DFT results

BaMgZnGa2 [I-4m2], +2% uniaxial strain along [110] by HSE → lowest Γ-point phonon frequency excluding acoustic modes (imaginary reported as negative) 82.28 cm^-1